DFT results

1. Sr3Be2O5 (space group P21/c), electrons: r2SCAN + spin-orbit coupling Seebeck coefficient at 600 K (doping 1e+18 per cm³) -483 μV/K, Seebeck coefficient at 600 K (doping 1e+19 per cm³) -288 μV/K, Seebeck coefficient at 600 K (doping 1e+20 per cm³) -117 μV/K